Computed values

BiLa4PTe2 (P2/m) by r2SCAN+rVV10 -> Fermi-level DOS including spin-orbit effects 0.48 per eV per atom
TaTi5C6 (C2/m) by DFT-r2SCAN -> Ta-site Vzz -0.49 ×10²¹ V/m², EFG asymmetry (Ta) 0.13, magnitude of the Ta quadrupole coupling constant 37.8 MHz, highest pure quadrupole resonance frequency of tantalum 8.08 MHz
NpInBaO6 (P-31c) by DFT-r2SCAN -> avg. Bader vol. (Ba) 26.3 Å^3, avg. Bader vol. (In) 12.0 Å^3, avg. Bader vol. (Np) 13.3 Å^3, avg. Bader vol. (O) 17.0 Å^3
TiFe2B4 (Immm) by DFT-r2SCAN -> local magnetic moment on Ti 0.04 μ_B, local magnetic moment on Fe 2.27 μ_B
ReZnBa2O6 (Fm-3m) by DFT-r2SCAN -> n(O 2p) per atom summed over filled states 5.0, mean energy of the filled oxygen 2p states measured from the valence band edge -4.38 eV
GaNa2RbI4 (P2/m) by r2SCAN + SOC -> valence-band spin-splitting energy 0.00 meV, linear spin-splitting coefficient for holes 0.00 eV Å, conduction-band spin splitting 0.00 meV, CB spin-splitting coefficient α 0.00 eV Å
C24H18Cl4N2O8 (P-1) by r2SCAN+rVV10 -> average volume per atom 10.2 Å^3/atom
Y2TeS2 (P-3m1) by DFT-HSE06 -> computed energy band gap 2.43 eV